Q: What does DD-r²SCAN + one-dimensional multiphonon theory with HSE06 coupling give for the point defect Si_{C} in 3C-silicon carbide (space group No. 216) (net spin moment: 1 μB for charge +1, 0 μB for charge 0) (remark: the carrier changes its orbital on the way; other routes probably dominate; such values missed their lab check badly, and real capture can be far faster)?
A: The direct multiphonon capture cross-section at 300 K (electron capture at charge +1) is 2.1e-24 cm².